Computed values

trigonal NbMo2RuN4 (P3m1), V(Nb)⁰ defect, supercell size: 32 atoms, reference: pure elements
functional: SevenNet-l3i5 (machine-learned potential)
defect formation energy: 1.69 eV

triclinic Ag9BS6 (P1), B(S)⁰ defect (site 3 of 6), supercell size: 32 atoms, reference: pure elements
functional: r²SCAN+D3(BJ)
defect formation energy: 3.10 eV

Y2MnZrS6 (R3), neutral S interstitial, 30-atom cell, from the pure elements
functional: r2SCAN meta-GGA
defect formation energy: 0.69 eV

monoclinic TiV4Cr (C2/m), v(Ti)⁰ defect, supercell size: 24 atoms, reference: pure elements
functional: HSE06 hybrid DFT
remark: doubtful: it includes the strain energy of another functional's geometry
defect formation energy: 2.56 eV